HSE06 run on Si-site La near the boundary between SiO2 and polar-face 4H-SiC, 3.0 Å into the amorphous SiO2 from interface 2, the C face, (000-1), of 4H-SiC against SiO2, at a site bonded to 1 C + 3 O (remark: one site in one model; includes a wider rearrangement of the stack; not converged with the cell's size; this method missed its lab check) finished: E(+1/-1) − E_V in terms of the 4H-SiC valence band edge = 2.03 eV, depth of the +1/-1 charge transition level below the conduction band edge of 4H-SiC = 1.11 eV, thermodynamic charge-state transition energy (+1/-1) measured from the valence band top of amorphous SiO2 = 4.26 eV, (+1/-1) charge transition level below the CBM of amorphous SiO2 = 3.21 eV